(-111) facet of monoclinic HfO2 with an added HBr loading of 6.9 per nm² on the formerly bare surface, recoil ejection of HBr from the surface, kick along the outward normal to the group HBr as a whole, which has no covalent bonds to the surface and whose Br is outermost, 1.31 nm² cell at 0 K by r²SCAN molecular dynamics (remark: not checked against measurements) => estimated outward kinetic energy Ek retained by HBr after ejection by a recoil of 0.3131 eV 0.01 eV, estimated outward kinetic energy Ek retained by HBr after ejection by a recoil of 0.4866 eV 0.18 eV, estimated outward kinetic energy Ek retained by HBr after ejection by a recoil of 0.811 eV 0.50 eV